Computed values

Within r2SCAN+rVV10, one W atom on free-standing graphene with a four-atom hole (one C and its three neighbours) whose 6 rim atoms each carry one H (remark: this method missed its lab check) is found to have a transition-state energy relative to the isolated atom, for passage through the sheet of -1.71 eV, an energy of the penetration transition state referenced to bulk W of 6.65 eV and an energy change from an adatom on the pristine sheet to the transition state for crossing the sheet of -1.11 eV.

The reaction [C5H7O2]* + Ru(tmm)(CO)3 → [C5H7O2]Ru(tmm)(CO)2* + CO (Ru(tmm)(CO)3 = tricarbonyl(trimethylenemethane)ruthenium) at a full inhibitor layer of acetylacetone (enol) (bound by Hacac → C5H7O2* + ½ H2; 2.5 per nm²), less one molecule per cell, on clean Ru(0001) surface (lateral cell area: 1.57 nm²) was studied in rev-vdW-DF2//r2SCAN+rVV10 (remark: not checked against measurements; the top may be a constrained point on the way into the layer), where its ΔETS (vs. separated reactants) equals 0.28 eV.

a two-atom system of uncharged Ga and Sr in free space (lowest electronic state found, relative to the separated-atom limit) was studied in scalar-relativistic ωB97M-V (remark: not checked against measurements), where its V(r = 1.2 Å) equals 63.37 eV, its V(r = 1.3 Å) equals 43.44 eV, its V(r = 1.4 Å) equals 30.15 eV, its V(r = 1.5 Å) equals 21.22 eV, its V(r = 1.6 Å) equals 15.17 eV and its V(r = 1.8 Å) equals 8.099 eV.

the gas-phase reaction SiCl3(CH2CH2CH3) + Si(NH2)4 → SiCl2(NH2)(CH2CH2CH3) + SiCl(NH2)3 (second reactant: a molecular model of an amino group; surface modeled: silicon nitride) was studied in r2SCAN-D4//ωB97X-D3(BJ) (remark: not checked against measurements; part of the path wasn't followed, so the barrier may be higher), where its enthalpy of the singlet transition state relative to the separated reactants at 298 K equals 68.4 kJ mol⁻¹.

Within r2SCAN + Landauer transport, F at the Σ9 (114)[1-10] symmetric tilt grain boundary in bcc Mo (interstitial site, solute coverage 2.37 atoms/nm²) (remark: this method missed its lab check on pure metals' clean boundaries) is found to have an added area-specific resistance vs. the undoped boundary of 0.105 fΩ m², a resistance-area product of 0.996 fΩ m², a mean reflection coefficient for electrons of 55.1 % and a G/A (Landauer) of 0.5526 ×10¹⁵ S/m².

an isolated slab with 8 metal-atom layers built from bulk P42/nmc HfO2 in the (100) orientation (Miller indices referred to a 3.6 × 3.6 × 5.2 Å cell, 3 H2O adsorbed per 37 Å² surface cell on each side) was studied in r2SCAN+rVV10 (remark: this method missed its lab check; it may have no barrier to the lower form; rough, as the bare film leaves this phase; only metastable), where its reaction energy per H2O taken up by the bare film (negative if exothermic) equals -1.384 eV.

An O atom (neighbours Ga at 1.93 Å (which has 3 O), Zn at 1.97 Å (4 O), Ga at 2.05 Å (5 O), In at 2.25 Å (5 O); 2.41 Å from the defect) at an O vacancy holding one H (charge 0; as H on metal; the missing O was bonded to 1 In and 2 Ga; nearest metals Ga at 1.8 Å, Ga at 1.9 Å, In at 2.2 Å, Ga at 3.5 Å and Ga at 3.8 Å) in non-crystalline In–Ga–Zn oxide with [In]:[Ga]:[Zn] = 2:3:1 was studied in LAK on r2SCAN geometries (remark: not checked against measurements; a learned potential made the glass; this form is never the stable one in HSE06), where its ¹⁷O Fermi contact term equals -50.8 MHz, its smallest-magnitude principal value of the ¹⁷O hyperfine tensor equals -43.0 MHz, its intermediate-magnitude ¹⁷O A-tensor principal component equals -43.4 MHz and its principal ¹⁷O hyperfine coupling constant of largest magnitude equals -66.0 MHz.

Within CCSD(T)//ωB97X-D3(BJ), the gas-phase dissociation SiH2(OH2) → SiH2 + H2O (remark: not checked against measurements) is found to have a D_0 of 0.53 eV.

The O self-interstitial (O_i) in IGZO (InGaZnO4) in P2/m, #10 (Ga and Zn ordered in rows, charge +1, spin 1/2, about Cs symmetry, nucleus: O with 1 O at 1.31 Å, 1 Ga at 2.04 Å and 1 In at 2.31 Å, part of the defect and with the most spin) was studied in PBEsol on HSE06 geometries (remark: the state is in doubt; the sign means little, as η is near 1), where its CQ(¹⁷O) equals -13.0 MHz.

Within binary-encounter-Bethe (BEB) theory on Hartree-Fock orbitals with an ωB97M-V threshold, gaseous TeO2(OH)2 (name: dihydroxodioxotellurium) (remark: not checked against measurements) is found to have an electron-impact TICS at 100 eV of 9.05 Å², an electron-impact TICS at 200 eV of 7.83 Å², an electron-impact TICS at 500 eV of 4.91 Å² and an electron-impact TICS at 1000 eV of 3.06 Å².

HfCl4 adsorbed on a full inhibitor layer of benzoic acid (bound by PhCOOH + NH2* → C7H5O2* + NH3; 4.3 per nm²), less one molecule per cell, on amorphous Si3N4 with surface densities of 4.3 NH2 and 4.3 NH per nm² (lateral cell area: 1.16 nm²) was studied in rev-vdW-DF2//r2SCAN+rVV10 (remark: not checked against measurements; one patch of a glass that a learned potential made; the slab has a lower form), where its molecular E_ads, negative for exothermic adsorption equals -0.51 eV.

Within DFT (PBEsol), L21 Ni2ZnGe is found to have an a of 5.7246 Å.